Simulation summary

Compound	Space group	System	Method	Remark	Hf 4f core-level shift relative to the perfect crystal [eV]
monoclinic HfO2	P21/c	interstitial Ir, charge +1, atom: Hf with 7 O at 2.08 to 2.24 Å and 1 Ir at 2.54 Å, 2.5 Å from the defect	HSE06 ΔSCF on r2SCAN geometries	such values missed their lab check, which had only other elements; the frozen core may make Hf's shifts 10 to 20% too large	-0.04